GFN1-xTB (tight binding) gives simple cubic silicon (started as R-3m) an electronic density of states near the Fermi level (within about 0.4 eV) of 0.672 states/eV per atom and a total energy with respect to the Pm$\bar{3}$m structure of -2.32 meV per atom.

PBEsol predicts that Y$_{5}$ScPt$_{3}$Pd$_{3}$ in No. 44 has an electronic density of states near the Fermi level (within about 0.4 eV) of 0.624 states/eV per atom, a shear modulus (VRH average) of 35.84 GPa, a modulus of elasticity (Hill average) of 97.34 GPa, a Poisson's ratio ν$_{H}$ in the Hill approximation of 0.358, an aggregate compressional wave velocity V$_{P}$ of 4.106 km/s and a v$_{t}$ (polycrystal) of 1.932 km/s.

BEEF-vdW gives HgInGa$_{4}$Te$_{8}$ in No. 111 an electronic density of states near the Fermi level (within about 0.4 eV) of 0.380 states/eV per atom.

r2SCAN+rVV10 predicts that ordered NbMoS$_{3.5}$Se$_{0.5}$ in No. 156 has an electronic density of states near the Fermi level (within about 0.4 eV) of 0.359 states/eV per atom.